Calculations on layered hexagonal ZnO, held flat, with Ga substituted on 4.17% of cation sites and 2.08% of cation sites left vacant for charge compensation (fully relaxed, single Zn45Ga2O48 SQS) with r2SCAN+rVV10 yield a mean Bader charge of Zn of 1.31 e, a mean Bader charge of Ga of 1.94 e and a mean Bader charge of O of -1.31 e.
Calculations on the reaction Cr* + 3 F* + HCl(g) → Cr vacancy + CrF2Cl(g) + HF(g) at a top Cr atom (originally bonded to 5 F) on fivefold-coordinated site on CrF3(01-12) (periodic surface cell, 1.27 nm² in area) with rev-vdW-DF2//r2SCAN+rVV10 (remark: r2SCAN+rVV10 missed its lab check on which materials etch; includes a rearrangement of the surface; its electronic state is in doubt) yield an overall reaction energy per atom removed of 4.64 eV.
With HSE06 ΔSCF on r2SCAN geometries, we obtain for the O atom (of those within 4 Å) whose 1s level changes most at an O vacancy (charge +2) in amorphous In-Zn-O with In:Zn = 2:1 (remark: not checked against measurements; a learned potential made the glass; some sites aren't minima in HSE06; some sites include a lasting rearrangement of the glass) a scatter (1σ) of the core-level O 1s binding-energy shift (over 35 sites) of 0.40 eV.
With r2SCAN+rVV10, we obtain for the etch step (*N)3SiF + CF4(g) → (*N)2SiF2 + *N(CF3) (CF4 breaking the Si-N back bond) on non-crystalline Si3N4 with areal densities of 4.3 fluorine atoms/nm² and 4.3 NH groups/nm² (Si site, starting coordination 1 F (1.58 Å) + 3 N (1.73, 1.77, 1.80 Å), rupture of the 1.73 Å bond, lateral cell area 1.16 nm²) (remark: its edge-sharing tetrahedra may be unusually reactive; one patch of a glass that a learned potential made; one site of one small amorphous model; the surface is metastable, as it has a lower form) a length of the new Si-F bond in the product of 1.57 Å and a length of the new N-C bond in the product of 1.45 Å.
With r2SCAN ΔSCF, we obtain for an O atom (neighbours Ga at 1.90 Å (which has 4 O), Zn at 1.96 Å (4 O), Ga at 1.97 Å (4 O), Zn at 2.12 Å (5 O); 3.67 Å from the defect) at interstitial H (charge -1; as H on metal; nearest metals Zn at 1.6 Å, Ga at 1.7 Å, Zn at 3.0 Å, Ga at 3.2 Å and In at 3.3 Å) in amorphous InGaZnO4 (cooled at 3 K/ps) (remark: not checked against measurements; a learned potential made the glass; usually not the lowest form at this charge; without the cell's charged background, about 0.2 eV higher per unit of positive charge) a core-level O 1s binding-energy shift (relative to its element's mean in the defect-free film) of 0.19 eV.
With DFT-r2SCAN, we obtain for a suspended 0.63 nm diameter [111]-oriented nanowire of titanium nitride (Fm-3m, No. 225) (24 atoms per unit cell, composition Ti12N12) (remark: magnetic here, unlike the bulk, perhaps spuriously; another spin state competes) a density of states at the Fermi level of 0.249 states/(eV atom).
Calculations on indium-site rhodium (RhIn) in zinc-blende indium phosphide (lowest-energy configuration for each charge state) with DD-r2SCAN (remark: the spin is unsure) yield a lowest principal value of the elastic dipole (positive if it expands the crystal) (charge 0) of -10.4 eV, a middle principal value of the elastic dipole (positive if it expands the crystal) (charge 0) of -5.5 eV and a highest principal value of the elastic dipole (positive if it expands the crystal) (charge 0) of -5.5 eV.
With r2SCAN+rVV10, we obtain for anatase TiO2 with 1 Er for Ti and 1 Ta for Ti in 16 formula units (lowest arrangement found, stress-free, space group P1, the ideal anatase cell's axes a ≤ b) (remark: not checked against measurements; includes local shifts around the defects) a mean polar displacement of Ti along a of 0.010 Å, a mean polar displacement of Ti along b of 0.002 Å and a mean polar displacement of Ti along c of 0.001 Å.
Calculations on oxygen interstitial near the interface between orthorhombic Hf0.5Zr0.5O2(100) and amorphous SiO2 (1.0 Å from interface 2 in a-SiO2, bonded to 1 O for q = +2 and to 1 Hf + 1 Si for q = -2) with DFT-HSE06 (remark: one site in one model; a metastable level; includes a wider rearrangement of the stack; the defect moves or rebonds away from this site; its depth differs with its charge; this method missed its lab check; includes rebonding) yield a vertical level above valence band of orthorhombic Hf0.5Zr0.5O2 (charge +1 to +2) of -0.04 eV, a relaxation energy after the vertical transition (charge +1 to +2) of 2.54 eV and a mass-weighted displacement ΔQ between the charge states (+2/+1) of 12.4 amu^½ Å.
Calculations on a surface N atom (bonded to 3 Ga, and to C of the adsorbate; level with the adsorbate-free surface's top heavy atom) beside reacted W(CO)6 (split into C6O5W (on Ga and N) and O (on Ga)) on clean GaN(10-10) surface (adsorption density 1.01 nm⁻²) with HSE06 ΔSCF on r2SCAN+rVV10 geometries (remark: its lab check passed, but had no case like this; other products may be lower) yield a core-level N 1s binding energy (from the vacuum level of the adsorbate-free surface, calibrated to one measured line) of 402.80 eV and a core-level N 1s binding-energy shift (relative to the substrate's own line) of 1.01 eV.
With DD-r2SCAN, we obtain for Os on In's site in bixbyite In2O3 (Ia-3) (on the In site with 6 O neighbours at a mean 2.19 Å, net spin 2 μB at charge +3 and 3 μB at charge +2, in a metastable form at charge +2) (remark: such barriers missed their lab check, and real ones can be far lower) a Marcus capture barrier (electron capture at charge +3) of 0.29 eV.
Calculations on molybdenum diffusion along the Σ=5 (001) twist boundary of face-centred cubic Rh with DFT-r2SCAN (remark: this method missed its lab check) yield a migration barrier of the pair of substitutional Mo and a vacancy on Rh sites (along [310]) of 0.92 eV, a migration barrier of the pair of substitutional Mo and a vacancy on Rh sites (along [-130]) of 0.95 eV, a migration barrier of the Mo interstitial or interstitialcy (along [310]) of 0.86 eV and a migration barrier of the Mo interstitial or interstitialcy (along [-130]) of 0.86 eV.
Calculations on defect complex of an oxygen vacancy and an added sulfur atom near the a-La2O3/a-SiO2 heterointerface (0.5 Å deep in a-La2O3, measured from interface 1) with DFT-HSE06 (remark: one site in one model) yield a net spin moment (charge state 0) of 0.00 μB, a length of the S atom's shortest bond, to Si (charge state 0) of 2.069 Å and an intrinsic atomic orbital (IAO) charge of the S atom (charge state 0) of -0.51 e.
With r2SCAN+rVV10, we obtain for Mg/Ta co-doped zinc-blende GaN (4.17% Mg and 2.08% Ta, as fractions of cation sites) (fully relaxed, single Ga45Mg2TaN48 SQS) an effective coordination number of Ga of 4.0, a mean bond length of Ga of 1.945 Å, an effective coordination number of Ta of 4.0, a mean bond length of Ta of 1.944 Å, an effective coordination number of Mg of 4.0 and a mean bond length of Mg of 2.033 Å.
With PBEsol on rescaled r2SCAN geometries, we obtain for a suspended (101)-oriented film, 0.78 nm in thickness, of ditantalum silicide (I4/mcm, No. 140) (12 atomic layers, Ta termination top and bottom, bulk-truncated d12(Ta–Si) = 0.34 Å) (remark: not checked against measurements) an excess energy over the bulk crystal (0 K) of 0.722 eV/atom and an excess energy per nominal surface area (0 K) of 2.85 J/m².
Calculations on a Zn atom (bonded to 4 O; 2.49 Å from the defect) at an O vacancy holding two H (charge +2; as one H on metal and a hydroxyl; the missing O was bonded to 2 In and 2 Zn; nearest metals In at 1.9 Å, Zn at 2.1 Å, Zn at 2.2 Å, Ga at 3.1 Å and In at 3.2 Å) in non-crystalline In–Ga–Zn oxide with [In]:[Ga]:[Zn] = 1:1:4 with DFT-r2SCAN (remark: not checked against measurements; a learned potential made the glass; without the cell's charged background, about 0.2 eV higher per unit of positive charge; with the core hole its sign may differ) yield an initial-state Zn 1s binding-energy shift (relative to its element's mean in the defect-free film) of 0.39 eV and an initial-state Zn 1s binding-energy shift (relative to the same atom without the defect) of 0.52 eV.
Calculations on 4H-SiC(0001) (top Si atoms each bonded to one H) after replacing 9.2 H/nm² with I (periodic surface cell, 0.98 nm² in area) with r2SCAN+rVV10 (remark: a rebuilt layer, which a real surface needn't reach; on the hexagonally stacked one of this polytype's two terraces) yield a mean Bader charge before the modification (lifted surface Si bonded to 4 I of the added atoms) of 2.87 e and a mean Bader charge after the modification (lifted surface Si bonded to 4 I of the added atoms) of 1.20 e.
With rev-vdW-DF2, we obtain for the reaction Si3H8* → SiH3SiH2SiH2* + H* on Si-terminated Mo3Si(110) precovered with 8.9 Si per nm² (1.35 nm² cell) (remark: not checked against measurements) a reaction energy (each species adsorbed separately) of -0.92 eV.
Calculations on the ligand transfer F* + SiCl2(CH3)2 → Cl* + SiFCl(CH3)2, which hands Cl to a top Ca atom (originally bonded to 7 F) on CaF2(111) (1.52 nm² cell) with transition-state theory on RPBE//r2SCAN+rVV10 (remark: r2SCAN+rVV10 missed its lab check on barriers; a lower path may exist) yield a log10 of the rate of crossing the barrier in s⁻¹ (from the gas at 1 Torr, per free site, 150 °C) of -15.5, a log10 of the rate of crossing the barrier in s⁻¹ (from the gas at 1 Torr, per free site, 250 °C) of -12.5 and a log10 of the rate of crossing the barrier in s⁻¹ (from the gas at 1 Torr, per free site, 350 °C) of -10.5.
Calculations on Al(CH3CH(CH2)CH3)2F adsorbed on Al-terminated NiAl(100) with optB88-vdW//rev-vdW-DF2 (remark: the same calculation in rev-vdW-DF2 missed its lab check on binding energies; some starts fell apart, so it may be short-lived) yield a harmonic free energy of adsorption at 10 Pa (200 °C) of -1.17 eV, a harmonic free energy of adsorption at 10 Pa (300 °C) of -0.87 eV and a harmonic free energy of adsorption at 10 Pa (400 °C) of -0.57 eV.
Calculations on diffusion of interstitial palladium in molybdenum phosphide (P-6m2, No. 187) with DFT-r2SCAN yield a Bader charge of Pd (in the lowest state) of -0.83 e, a magnetic moment of Pd (in the lowest state) of 0 μB, a relaxation volume (in the lowest state) of 20.9 Å³, a shortest Pd-P distance (in the lowest state) of 2.14 Å and a shortest Pd-Mo distance (in the lowest state) of 2.61 Å.
With PBE0-D3(BJ)//ωB97X-D3(BJ), we obtain for the gas-phase dissociation CoCp(C4H6) → CoCp + 1,3-C4H6 (ligand: butadiene) (remark: not checked against measurements) a bond dissociation energy at 0 K of 2.32 eV.
Calculations on a Si atom (in Cl3Si; bonded to 3 Cl, and to C of the surface) of reacted SiCl4 (split into Cl3Si (on C) and Cl (on C)) on symmetrically dimerized bare diamond(100)(2×1) surface (adsorption density 0.99 nm⁻²) with r2SCAN ΔSCF on r2SCAN+rVV10 geometries (remark: its lab check passed, but had no case like this; other products may be lower) yield a core-level Si 2p3/2 binding energy (from the vacuum level of the adsorbate-free surface, calibrated to one measured line) of 108.39 eV.
Calculations on a Ga dangling bond (backed by three N) near the interface of SiO2 on the polar faces of Al0.25Ga0.75N (0.6 Å into the Al0.25Ga0.75N from interface 1, the metal face, (0001), of Al0.25Ga0.75N against SiO2, total charge 0, reaction: among the atoms of Ga-H + H′2, a step that breaks Ga-H and H-H and forms Ga-O and H-H) with DFT-r2SCAN (remark: one path at one site in one model; a more direct path may be much lower; the H2 is bound to the site; the products have a lower arrangement; only H's modes are counted; not checked against measurements) yield a zero-point correction to the forward barrier (with hydrogen) of -0.061 eV, a zero-point correction to the forward barrier (with deuterium) of -0.043 eV, a zero-point correction to the reverse barrier (with hydrogen) of -0.020 eV, a zero-point correction to the reverse barrier (with deuterium) of -0.014 eV, a zero-point correction to the reaction energy (with hydrogen) of -0.041 eV and a zero-point correction to the reaction energy (with deuterium) of -0.029 eV.
Calculations on the reaction SiH4(g) → SiH3* + H* (dissociative adsorption) at the two atoms of one dimer (bare Ge and bare Ge) on adsorbate-free Si(001)-(2×1) surface whose three outermost layers are germanium (slab model with a 2.36 nm² lateral cell) with transition-state theory on r2SCAN+rVV10 (remark: this method missed its lab check on barriers) yield a log10 of the rate constant of crossing the barrier in s⁻¹ (from the adsorbed state, 800 °C) of 9.1 and a log10 of the rate constant of crossing the barrier in s⁻¹ (from the adsorbed state, 1000 °C) of 9.5.
Calculations on a Ga atom (bonded to 4 O; 3.36 Å from the defect) at interstitial H (charge -1; as H on metal; nearest metals In at 1.7 Å, Ga at 2.7 Å, In at 2.8 Å, Ga at 2.8 Å and Ga at 3.4 Å) in amorphous In-Ga oxide (In:Ga = 1:1) with DFT-r2SCAN (remark: such values missed their lab check; a learned potential made the glass; usually not the lowest form at this charge) yield a quadrupole coupling C_Q of ⁷¹Ga of -17.9 MHz and a field-gradient asymmetry η of 0.44.
With DFT (LDA), we obtain for an α-In2Se3-type monolayer of Ga2SeTe2 (Se-Ga-Te-Ga-Te from the bottom) (the polar form is the one with its fourfold metal below, in the reversed form with its fourfold metal above, on the polar form's lattice) (remark: not checked against measurements) an electrostatic potential step (vacuum above minus below) of 1.242 V.
With LAK on r2SCAN geometries, we obtain for an O atom (bonded to 1 In and 2 Zn at 1.89 to 2.06 Å) in amorphous In-Zn-O with In:Zn = 1:1 (sample 5, generated by quenching, no defect introduced) (remark: such values missed their lab check; a learned potential made the glass) a quadrupole coupling C_Q of ¹⁷O of -2.99 MHz.
With r2SCAN-D4/SMD//B3LYP-D4, we obtain for aqueous-phase Ta–O bond scission via O-attack of NH2OH on the Ta2O5 model cluster TaO(OH)2-OTaO(OH)2 (explicit solvation by 3 further H2O, 1 mol dm⁻³ etchant, mechanism in which the metal first coordinates the new ligand) (remark: this method missed its lab check; the change with temperature is unreliable; the metal has fewer neighbors than in many solids, so may react far more easily than its film; the metal may hold too few waters; ωB97M-V's barriers on metals are below measured ones; forms with a further bridge, which can be much lower, were left out) a log10 of the Eyring rate per bond in s⁻¹ (80 °C, 1 mol/L of etchant) of 3.7.
With binary-encounter-Bethe (BEB) theory on G0W0 levels//ωB97X-D3(BJ), we obtain for gaseous Ru(MeCp) (name: (methylcyclopentadienyl)ruthenium) (remark: not checked against measurements) a peak total electron-impact ionization cross section of 24.9 Å² and an electron energy at the peak of the ionization cross section of 67 eV.
Calculations on Fe-doped Cu(111)/bcc Ta(110) coincidence interface (solute on the most compressed Cu position, 1 solute per 0.78 nm² of interface area, 14:10 surface unit-cell matching, 10.2° relative rotation, Ta strains 3.1% and -2.7%) with DFT-r2SCAN (remark: not checked against measurements; an idealized interface, with no sites tried inside the Ta) yield a segregation energy from a substitutional site in bulk Cu (negative if bound) of -0.04 eV.
With optB88-vdW//rev-vdW-DF2, we obtain for the reaction CH3NH2* → CH3NH* + H* on Al-terminated D023-ZrAl3(110) (remark: the same calculation in rev-vdW-DF2 missed its lab check; a stray imaginary mode, so a lower structure may lie near) an activation barrier from the adsorbed reactant of 1.06 eV and an energy of the transition state relative to the gas-phase reactant of -0.10 eV.